DFT results

anisotropic Eliashberg theory in r2SCAN run on orthorhombic Pd4Ca3Ge4 [Immm, no. 71] finished: superconducting temperature by anisotropic Eliashberg theory in r2SCAN, with any correction for spin-orbit coupling = 0.6 K
Boltzmann equation in r2SCAN+U run on Cu2MoO5 [C2/m] finished: share of the lattice thermal conductivity that is tunnelling between modes at 300 K by the Boltzmann equation in r2SCAN+U = 23.00 %, mean width of the phonons, as a share of their frequency, at 300 K by the Boltzmann equation in r2SCAN+U = 5.10 %